First-principles data

clean Ru(0001), surface Ru atom (bonded to 9 Ru, and to W of the adsorbate; 0.1 Å below the adsorbate-free surface's top heavy atom) beside intact adsorbed WCl5, coverage 0.99 × 10¹⁴ cm⁻²; r²SCAN on r²SCAN+rVV10 geometries (remark: at best metastable, as a reacted form is lower); atoms-in-molecules (AIM) charge on Ru in the ground state -0.07 e; final-state Bader charge of Ru, including the core-hole charge -0.36 e; local spin magnetic moment on Ru in the ground state -0.11 μ_B; local spin magnetic moment on Ru in the core-hole state -0.02 μ_B